Calculated properties

With DD-PBE0 on HSE06 geometries, we obtain for Pd on Si's site next to interstitial H in diamond cubic Si (Fd-3m) (charge 0, spin 1/2, about C1 symmetry, nucleus: Si with 4 Si at 2.35 to 2.37 Å, 5.89 Å from the atom with the most spin) (remark: the isotropic part lacks core polarization) an isotropic hyperfine interaction with the ²⁹Si nucleus of -17.6 MHz and a b(²⁹Si) (A∥ = a + 2b) of -3.45 MHz.

Calculations on Ni in an interstitial position (Ni_i) in 4H-silicon carbide (P6_3mc) (4H polytype, charge +1, spin 1/2, about Cs symmetry, nucleus: Si with 4 C at 1.85 to 1.89 Å, 3.74 Å from the atom with the most spin) with r2SCAN on HSE06 geometries (remark: the isotropic part lacks core polarization) yield an isotropic hyperfine interaction with the ²⁹Si nucleus of 9.67 MHz and a b(²⁹Si) (A∥ = a + 2b) of 0.14 MHz.